Simulation summary

When the (11-20) surface of Hf2GaN in R-3m (4.8 Å film) is calculated with BLYP, the WF is 2.8 eV.